Q: What does PBEsol give for WC-type TaN?
A: The wavenumber of the lowest-lying optical phonon at the Brillouin zone centre (negative if imaginary) is 532.5 cm^-1.

Task: estimate the PBE result for B2 MgAg (+3% biaxial strain in (001), no Poisson relaxation).
Answer: wavenumber of the lowest-lying optical phonon at the Brillouin zone centre (negative if imaginary) 171.1 cm^-1

Q: What does MACE-MPA-0 (machine-learned potential) give for CuO (P42/mmc)?
A: The wavenumber of the lowest-lying optical phonon at the Brillouin zone centre (negative if imaginary) is 141.6 cm^-1.

Task: estimate the PBE result for ordered Cd0.5Zn0.5As2 (F222).
Answer: wavenumber of the lowest-lying optical phonon at the Brillouin zone centre (negative if imaginary) 43.87 cm^-1